Simulation summary

* BaNa4S2I2 (space group P4/mmm): DFT-PBEsol (remark: without LO-TO splitting) highest optical phonon frequency at Γ 284 1/cm
* ordered Hf0.5Ti0.5Se2, two-dimensional structure: DFT-r2SCAN electron affinity (EA) 5.39 eV
* In2AlSb3 (space group P3m1): BLYP V/N 36.6 A^3/atom
* ordered Si0.5Sn0.5O2 (space group Cmmm): DFT-PBEsol cell length a 6.275 Å, lattice constant b 6.437 Å, length of lattice vector c 2.956 Å, theoretical density 5.862 g cm⁻³, mean nearest-neighbour distance 1.839 Å